Simulation summary

## hydroxylated m-HfO2(-111) surface (OH coverage: 2.3 nm⁻² terminal, 2.3 nm⁻² bridging), band of the bend of NH bonded to C and Hf (mixed with the bend of CH bonded to two C; C-C stretch of CH bonded to two C; the higher in wavenumber of 2 such; one mode per cell) at the reacting site after the step OH* + aniline → NHPh* + H2O, 1.3 nm² cell
rev-vdW-DF2 results
remark: not checked against measurements; the product may have lower forms
IR intensity per cell from the dynamic dipole normal to the surface: 21 km/mol